Simulation summary

Q: What does HSE06 give for Ag1 Ca1 Sr1 (C2/m)?
A: The mean density of states in a window of roughly ±0.2 eV centred on E_F is 0.604 states/eV per atom.